DFT results

| compound | case | method | remark | result |
|---|---|---|---|---|
| the reaction Mo(CH2CHCH2)Cp(CO)2* → MoCp(CO)2* + CH2CHCH2* on Mo(110) precovered with 1.7 (Cp) per nm² | 1.75 nm² cell | harmonic transition-state theory on optB88-vdW//rev-vdW-DF2 | the same calculation in rev-vdW-DF2 missed its lab check on clean surfaces' barriers; an adsorbed state may be short-lived; no saddle, as the path falls straight to the products; may be too fast, as any rise to the separated fragments isn't counted | log10(kf/s⁻¹) at 200 °C 12.6; log10(kf/s⁻¹) at 300 °C 12.7; log10(kf/s⁻¹) at 400 °C 12.7 |
| conversion of surface-bound Me-amd and CH3OH into surface-bound HMe-amd and CH3O on rhodium (111) | HMe-amd: N,N'-dimethylacetamidine, Me-amd: N,N'-dimethylacetamidinate | harmonic transition-state theory on r2SCAN+rVV10//rev-vdW-DF2 | the same calculation in rev-vdW-DF2 missed its lab check on barriers; the slab's lower magnetic state isn't used | log₁₀(k1/s⁻¹), forward step, per site with θ = 1 for each adsorbed reactant, T = 200 °C 10.3; log₁₀(k1/s⁻¹), forward step, per site with θ = 1 for each adsorbed reactant, T = 300 °C 10.3; log₁₀(k1/s⁻¹), forward step, per site with θ = 1 for each adsorbed reactant, T = 400 °C 10.3; 300 °C reverse rate constant per site at unit coverages, log10(k/s⁻¹) 10.9 |
| the reaction Ru(dmpd)2* + H* → Ru(dmpd)* + Hdmpd* on Ru(10-15) | Hdmpd: 2,4-dimethyl-1,3-pentadiene, dmpd: 2,4-dimethylpentadienyl | harmonic transition-state theory on optB88-vdW//rev-vdW-DF2 | the same calculation in rev-vdW-DF2 missed its lab check on barriers; only an estimate, as no saddle converged | log₁₀(k1/s⁻¹), forward step, per site with θ = 1 for each adsorbed reactant, T = 200 °C -2.2; log₁₀(k1/s⁻¹), forward step, per site with θ = 1 for each adsorbed reactant, T = 300 °C 0.5; log₁₀(k1/s⁻¹), forward step, per site with θ = 1 for each adsorbed reactant, T = 400 °C 2.5; 300 °C reverse rate constant per site at unit coverages, log10(k/s⁻¹) -14.9 |
| the reaction IrF* → Ir* + F* on Ir(211) precovered with 11.0 O per nm² | 1.09 nm² cell | harmonic transition-state theory on rev-vdW-DF2 | this method missed its lab check on clean surfaces' barriers; the layer rearranges into a higher form than its reference, and a lower one may exist; the barrier may be too high, as the path starts above the reactants' lowest state; the search may have missed a lower arrangement of the layer | log10(kf/s⁻¹) at 200 °C 6.7; log10(kf/s⁻¹) at 300 °C 7.6; log10(kf/s⁻¹) at 400 °C 8.3 |